DFT results

Formula  Case  Functional  Remark  Result
non-crystalline Si3N4 with 4.3 surface NH2 and 4.3 surface NH per square nanometer  reaction [C4H8O]* + Mo(CO)6 → [C4H8O]Mo(CO)5* + CO at a full inhibitor layer of butanal (bound by butanal → C4H8O*; 0.9 per nm²), simulation cell cross-section 1.16 nm²  rev-vdW-DF2//r²SCAN+rVV10  not checked against measurements; its edge-sharing tetrahedra may be unusually reactive; one patch of a glass that a learned potential made; the slab has a lower form  reaction energy (from the separated reactants to the adsorbed products) 1.46 eV
bond scission of adsorbed BH2N(CH3)2 that gives BHN(CH3)2* and H* on molybdenum (321)  -  rev-vdW-DF2  not checked against measurements  reaction energy (each species adsorbed separately) -0.45 eV
reaction Ru(EtCp)(dmpd)* + O* → Ru(CH3C(CH2)CHC(CH2)CH2)(EtCp)* + OH* on Ru(10-15)  dmpd: 2,4-dimethylpentadienyl  rev-vdW-DF2  this method puts whole depositions too far uphill  reaction energy (each species adsorbed separately) -0.97 eV
bond scission of adsorbed CH2CH(CH2)O that gives CH2CHCH2* and O* on rhodium (211)  -  optB88-vdW//rev-vdW-DF2  not checked against measurements  reaction energy (each species adsorbed separately) -1.43 eV
reaction Ir(acac)* + O* → Ir* + CH3C(O)2CHC(CH3)O* on Ir(211)  acac: acetylacetonate  rev-vdW-DF2  this method puts whole depositions too far uphill  reaction energy (each species adsorbed separately) 1.02 eV
OH-terminated amorphous SiO2 (4.1 OH nm⁻²)  reaction O-[C4H12NSi]* + Zr(NMe2)4 → O-Zr(NMe2)3* + [C4H12NSi]NMe2 (Zr(NMe2)4 = tetrakis(dimethylamido)zirconium) at a full inhibitor layer of bis(dimethylamino)dimethylsilane (bound by SiMe2(NMe2)2 + H* → SiC4H12N* + C2H7N; 2.1 per nm²), simulation cell cross-section 1.45 nm²  rev-vdW-DF2//r²SCAN+rVV10  not checked against measurements; one patch of a glass that a learned potential made; the slab has a lower form  reaction energy (from the separated reactants to the adsorbed products) 0.49 eV; reaction energy (from the separated reactants to the separated products) -0.23 eV
Co(CH2CHCH2)(CO)(a) → Co(CO)(a) + CH2CHCH2(a) on the cobalt (0001) surface  -  RPBE//rev-vdW-DF2  this method puts whole depositions too far uphill  reaction energy (each species adsorbed separately) 0.19 eV
dissociation of SiI3OC(CH3)(CHC(CH3)(O))* into acac* and SiI3* on Si-terminated NiSi2(111)  acac: acetylacetonate  rev-vdW-DF2  not checked against measurements; a lower, chelated state may have been missed  reaction energy (each species adsorbed separately) -0.32 eV